{"formula": "MgLa2GeO6", "sg": "R-3, No. 148", "xc": "DFT-HSE06", "theoretical minimum direct band gap [eV]": 6.08}
{"formula": "Zr3Hf2N4 (0 1 0)", "sg": "C2/m, No. 12", "xc": "RPBE", "remark": "on (010), with the saddle 2.63 eV below the gas", "RPBE energy barrier for dissociative chemisorption of CO(g) [eV]": 0.00}